Simulation summary

We ran HISS on an O vacancy with added 2 H near the interface of orthorhombic Hf0.5Zr0.5O2(100) on amorphous SiO2 (0.7 Å into the orthorhombic Hf0.5Zr0.5O2 from interface 1) (remark: one site in one model; the passivant doesn't stay bonded at the defect; its depth differs with its charge; the same calculation in HSE06 missed its lab check) and found that its E$_{t}$ − E$_{V}$ (+4/+2, o-Hf$_{0.5}$Zr$_{0.5}$O$_{2}$) is 3.23 eV.